DFT results

With vdW-DF3-opt1, we obtain for monoclinic Ge1 La1 Ru1 Si1 in P21/m a formation energy of -0.85 eV per atom. With PBEsol, we obtain for IrPt in R-3m a longitudinal speed of sound in a polycrystal of 4.918 km/s, a transverse speed of sound in a polycrystal of 2.577 km/s and an elastic Debye temperature of 351.6 K. Calculations on orthorhombic Co3 Fe1 Ni1 in Pmm2 (with the lattice vectors of IrCo3Ni) with HSE06 yield a density of states within about 0.4 eV of the Fermi level of 0.370 states/eV per atom, a spin polarisation near the Fermi level of -4.12 % and a largest spin moment on one atom of 3.317 μB. Calculations on rhombohedral Hg2 S5 Zn3 in R3m (-3% axial strain in the [1-100] direction) with r²SCAN yield a calculated band gap of 0.86 eV. As measured, unstrained BaS (rock salt, Fm-3m) has a band gap of 3.78 eV (indirect). With r2SCAN0, we obtain for B1 BaS (+0.8% (111) biaxial strain) a calculated band gap of 3.97 eV. With r²SCAN, we obtain for monoclinic Ba2 La1 O6 Ta1 in C2/m (+0.5% axial strain in the [100] direction) (remark: doubtful) an electron effective mass of 0.76 electron masses. Calculations on Sn2SeO5 in P-421c with PBEsol yield a hole mass (harmonic mean over directions) of 1.815 m_e, a shear modulus (Hill average) of 11.77 GPa, a Young's modulus (Hill average) of 28.34 GPa, an elastic constant C11 of 20.66 GPa and an elastic constant C12 of 5.33 GPa. Calculations on tetragonal Cd3 Se2 Sn1 Te2 in P4mm (with the lattice vectors of Pb3SnSe2Te2) with r²SCAN (remark: doubtful: a control may not isolate what it is meant to, or may not be quite as described) yield a density of states within about 0.2 eV of the Fermi level of 0.230 states/eV per atom.